DFT results

amorphous In-Zn-O with In:Zn = 5:1, In atom (bonded to 5 O; 3.80 Å from the defect) at interstitial H (charge +1; as a hydroxyl; nearest metals In at 2.4 Å, In at 2.6 Å, Zn at 2.8 Å, In at 2.8 Å and In at 2.8 Å)
functional: HSE06 on r²SCAN geometries
remark: such values missed their lab check, which had only other elements; a learned potential made the glass
¹¹⁵In quadrupolar coupling constant C_Q: -208 MHz

Al3As4In (No. 215), Cu atom occupying an In lattice site, an ordered alloy
functional: HSE
remark: less sure for a partly filled d or f shell; this method missed its lab check
(0/−) CTL above the VBM: 0.46 eV
(0/−) CTL below the CBM: 1.69 eV
(−/2−) CTL above the VBM: 0.97 eV
(−/2−) CTL below the CBM: 1.18 eV

amorphous In-Ga-O with In:Ga = 3:1, In atom (neighbours O at 2.08, 2.08, 2.14, 2.18 and 2.29 Å; nearest metal In at 3.11 Å; 3.27 Å from the defect) at an O vacancy with one H 3.2 Å away (charge 0; as H on metal; the missing O was bonded to 4 In; the metals nearest to the vacant site are In at 1.9 Å, In at 2.0 Å, In at 2.4 Å, In at 3.8 Å and In at 3.8 Å)
functional: LAK on r²SCAN geometries
remark: not checked against measurements; a learned potential made the glass; it may ionize in a larger cell; the isotropic part lacks core polarization; this form is never the stable one in HSE06
isotropic part of the ¹¹⁵In hyperfine tensor: 171 MHz
A_min(¹¹⁵In) (hyperfine principal value of smallest magnitude): 166 MHz
principal value of A(¹¹⁵In) with the second-largest magnitude: 166 MHz
A_max(¹¹⁵In) (hyperfine principal value of largest magnitude): 180 MHz

the reaction CH3CH2CH2* → CH3CH2CH* + H* on Si/Ti-terminated Ti5Si3(0001)
functional: RPBE//rev-vdW-DF2
remark: the program warned about an electronic state; the barrier may be too low, as DFT didn't follow the whole path
transition-state energy relative to the adsorbed reactant: 1.12 eV